Calculated properties

Boltzmann transport with scattering in proportion to the density of states (r²SCAN's bands fitted to HSE06's, with spin-orbit coupling) gives Ba2Sr4Ge3N4 in Ccce (temperature: 300, bands: hse06, doping: 20) a S (n-type, 10²⁰ cm⁻³, 300 K, τ ∝ 1/DOS) of 78 μV K⁻¹ and a thermopower at p = 10²⁰ cm⁻³ and T = 300 K with a scattering rate proportional to the density of states of 172 μV K⁻¹.